Bi₂Co₄O₉ in #55 was studied in PBE+U, where its E_f equals -1.40 eV atom⁻¹.
Cs₂SnClI₅ in #107 was studied in revPBE, where its E_f equals -1.06 eV atom⁻¹.
Within MACE-MPA-0 (machine-learned potential), sodium metaniobate (NaNbO₃) in #160 is found to have an E_f of -2.57 eV atom⁻¹. When NaNbO3 (rhombic, Pbcm) is measured, the formation enthalpy is -1325 kJ/mol (298 K).
Pt₂CuAu in #225 was studied in LDA (remark: doubtful: it includes the strain energy of another functional's geometry), where its E_f equals 0.10 eV atom⁻¹.
Within rev-vdW-DF2, VMoSe₄ in #11 (remark: doubtful: it includes the strain energy of another functional's geometry) is found to have an E_f of -0.63 eV atom⁻¹.
TaWMoP₃ in #38 was studied in r²SCAN (remark: doubtful: it includes the strain energy of another functional's geometry), where its E_f equals -0.70 eV atom⁻¹.
Within GGA-PBE, ordered Mg₀.₃₇₅Zn₀.₆₂₅O in #156 (P3m1 configuration, 25% heteroatomic pairs) (remark: doubtful: it includes the strain energy of another functional's geometry) is found to have an E_f of -1.84 eV atom⁻¹.
Within GGA-PBE, RuNiSi in #216 is found to have an E_f of 0.07 eV atom⁻¹.